Computed values

With PBE, we obtain for GaAlO3 in R32 (external pressure of 7.5 GPa) (remark: without LO-TO splitting) a highest zone-center phonon of 714 cm⁻¹.